{"formula": "cubic S2Ti", "case": "Lu-for-Ti substitution (Lu_Ti), 1 in 16", "xc": "r2SCAN+D3(BJ)", "substitution energy [eV]": -0.4}